Formula; Symmetry; Method; Remark; A_FS (sum of spin-up and spin-down) [Å⁻²]; Fermi velocity averaged over the Fermi surface [×10⁵ m/s]; Density of states at the Fermi level [states/(eV atom)]
Ag2GeLi; Fm-3m, no. 225; LAK; not checked against measurements; 26.4; 11.1; 0.240